Simulation summary

Sc2SnO5 [Cmc21, no. 36] by HSE12 -> volume 11.7 Å³/atom
Ti2Ag [I4/mmm], +1% uniaxial strain along [100] by r²SCAN -> volume 17.1 Å³/atom
InAl2B2N5 [Imm2, no. 44], -3% uniaxial deformation along [001] by GGA-PBEsol -> computed band gap 2.29 eV
ZrCu2Ni2Ga [Imm2] by SOGGA (remark: doubtful: the cell and its end members may not have kept one structure) -> energy of mixing from ZrNi4Ga and ZrCu4Ga in the F-43m structure -18.43 meV/atom
NbP2 [C2/m], -1% biaxial strain in the (001) plane by r²SCAN -> lowest optical phonon at the zone centre (negative if imaginary) 175.8 cm⁻¹
CsCuI2 [P4/nmm, no. 129] by HSE -> computed band gap 1.76 eV
CaAuN [P42/mmc, no. 131] by r²SCAN -> density 7.895 g/cm³, mean distance to the nearest neighbour 2.190 Å, lattice constant a 3.973 Å, lattice constant c 6.691 Å, mean distance from the Au site to its 2 nearest neighbours 1.986 Å
Ba2AlAu [Amm2], on the lattice of Ba2MgAu by r²SCAN -> density of states within about 0.2 eV of the Fermi level 0.832 states/eV per atom, mean Fermi velocity 2.958 10⁵ m/s, Drude plasma energy (mean over directions) 2.474 eV, resistivity times mean free path, ρλ (mean over directions) 29.76 10⁻¹⁶ Ω m²
Pb5Si3 [Pm, no. 6] by vdW-DF2 (remark: doubtful: it includes the strain energy of another functional's geometry) -> energy of formation 0.49 eV/atom
MgZn5Te6 [P3m1, no. 156], under biaxial strain of +1.6% in the (10-10) plane by WC -> computed smallest direct gap 0.965 eV
Mn4GaAl [Cmmm, no. 65], under biaxial strain of -2.4% in the (001) plane by GGA-PBEsol -> density of states within about 0.2 eV of the Fermi level 0.917 states/eV per atom, energy relative to the unstrained cell 19.68 meV/atom, mean in-plane stress, positive in tension -12.42 GPa
Nb2TiMo [Fm-3m, no. 225], using the Nb2WMo cell parameters by rSCAN -> density of states within about 0.2 eV of the Fermi level 1.444 states/eV per atom, mean Fermi velocity 4.513 10⁵ m/s